Calculated properties

- the Σ5 (310)[001] symmetric tilt grain boundary in fcc Al: RPBE (remark: not checked against measurements) work of separation (W_sep) 1.41 J m-2
- an isolated pair of neutral Li and F atoms, lowest electronic state found, relative to the separate atoms: scalar-relativistic ωB97M-V (remark: not checked against measurements) pair potential V(r) at r = 0.25 Å 433.3 eV, pair potential V(r) at r = 0.3 Å 285.3 eV, pair potential V(r) at r = 0.35 Å 196.2 eV, pair potential V(r) at r = 0.4 Å 140.6 eV, pair potential V(r) at r = 0.45 Å 105.1 eV, pair potential V(r) at r = 0.5 Å 81.58 eV
- fully strained Al₀.₂₅Ga₀.₇₅N epilayer on GaN(0001), Ga atom (bonded to 4 N at 1.95 to 1.96 Å; 6.1 Å into the Al0.25Ga0.75N from the interface at the N face (000-1) of GaN) in a stack: HSE06 ΔSCF (remark: atoms' shifts narrowly missed their lab check; one small model of the interface; the alloy is an ordered stand-in; includes this model's interface dipole) Ga 2p binding energy shift relative to the average inside the GaN layer 0.10 eV
- amorphous In-Zn oxide (In:Zn = 2:1), O atom (bonded to 2 In and 2 Zn at 2.03 to 2.10 Å), defect-free, quenched sample 1: HSE06 on r2SCAN geometries (remark: such values missed their lab check; a learned potential made the glass) oxygen-17 quadrupolar coupling C_Q 2.88 MHz